Computed values

When the etch step (*O)3SiH + HF(g) → (*O)2SiHF + *OH (HF breaking the Si-O back bond) on α-cristobalite SiO₂(101) surface with 4.9 single silanols/nm² (1.63 nm² cell) is calculated with r²SCAN+rVV10, the theoretical gap between the highest occupied and lowest unoccupied levels of the thin slab before reaction, including surface states is 6.71 eV, the theoretical thin-slab bandgap (transition state, surface states included) is 6.37 eV and the theoretical post-reaction thin-slab bandgap (products adsorbed, surface states included) is 6.55 eV.
When the reaction SiH2Br2(g) → SiH2Br* + Br* (dissociative adsorption) at two bonded surface atoms (bare Si and bare Si) on otherwise H-covered Si(110) (1.25 nm² cell) is calculated with HSE06-D3(BJ)//r²SCAN+rVV10 (remark: its k-points omit Γ, so the gap may be too wide), the theoretical gap between the highest occupied and lowest unoccupied levels of the unreacted thin slab (surface states included) is 1.40 eV, the top of the slab's occupied states referenced to vacuum before the step is -5.35 eV, the energy of the slab's lowest unoccupied state relative to the vacuum level before reaction is -3.95 eV, the theoretical electronic gap of the thin slab model with its surface states in the TS structure is 2.06 eV and the theoretical electronic gap of the thin slab model with its surface states after reaction and before any product desorbs is 2.49 eV.